DFT results

According to WC, Nb3MoO8 [Cmmm] (biaxial ε∥ = -2%, (100) plane) has a magnetic moment of 0.2 μB per atom.
At the GGA-PBE level, CoCrF4 [Cmmm] shows a magnetic moment of 0.2 μB per atom.
According to GGA-PBE, Fe4Co3Ni [P4/mmm] has a magnetic moment of 2.2 μB per atom.
According to HSE, pyrophanite (MnTiO3) [R-3] (-1.5% biaxial strain in the (0001) plane) has a magnetic moment of 0.0 μB per atom.
According to PBE+U, TlFeSi2O6 [C222] has a magnetic moment of 0.0 μB per atom.
At the mBJ level, NaCrO2 [C2/m] (biaxial ε∥ = -1.5%, (001) plane) shows a magnetic moment of 0.0 μB per atom.
According to vdW-DF-cx, Pb2FeCoO6 [Fm-3m] has a magnetic moment of 0.5 μB per atom.
According to GGA-PBE, MnGeO4 [Cmmm] (biaxial ε∥ = +1%, (001) plane) has a magnetic moment of 0.0 μB per atom.
At the GGA-PBEsol level, ScLaBiFeO6 [R3] (ε_[0001] = +0.75%, uniaxial) (remark: not the ground state) shows a magnetic moment of 0.5 μB per atom.
According to GGA-PBEsol, a freestanding sheet of MnPO3 (remark: not the ground state) has a magnetic moment of 1.0 μB per atom.
At the PBE+D3(BJ) level, TiVI6 [P-31m] (ε_[0001] = -0.5%, uniaxial) shows a magnetic moment of 0.3 μB per atom.
According to LDA, Hf3V2Se8Te2 [P3m1] has a magnetic moment of 0.1 μB per atom.
According to GGA-PBEsol, VCuCl2F [C2/m] (remark: doubtful: it relaxed to a cell whose proportions differ from the given one's by over 8%) has a magnetic moment of 0.0 μB per atom.
According to PBE+U, CaMn5O8 [C2] has a magnetic moment of 0.4 μB per atom.
At the WC level, L12 PtNi3 [Pm-3m] shows a magnetic moment of 0.6 μB per atom. When PtNi3 (Pm-3m) is measured, the saturation moment per atom is 0.38 μB (Cu3Au type (L1_2), ordered, annealed, ordered; extrapolated to 0 K).
At the HSE level, La2FeScO6 [P4/mmm] (at p = 5 GPa) shows a magnetic moment of 0.3 μB per atom.
According to GGA-PBEsol, Cu5FeSe6 [P3m1] (biaxial ε∥ = -3%, (0001) plane) has a magnetic moment of 0.0 μB per atom.
According to GGA-PBE, KNaCo4Se4 [C2/m] (remark: doubtful) has a magnetic moment of 0.4 μB per atom.
At the GGA-PBEsol level, Fe2CoNi [P4/mmm] shows a magnetic moment of 1.9 μB per atom.
At the GGA-PBEsol level, Hf2WVO8 [C2/m] shows a magnetic moment of 0.2 μB per atom.
According to GGA-PBE, CoCu [Pm-3m] has a magnetic moment of 0.7 μB per atom.
According to GGA-PBE, Re3Mn3In2C2 [P-4m2] ((001) biaxial strain, ε∥ = -4.5%, ε⊥ = 0) (remark: not the ground state) has a magnetic moment of 0.5 μB per atom.
According to TPSS, Li4RuIrO6 [C2] (biaxial ε∥ = +2.4%, (010) plane) has a magnetic moment of 0.2 μB per atom.
At the vdW-DF-cx level, Mn2Ni4CdGa [R-3m] shows a magnetic moment of 1.0 μB per atom.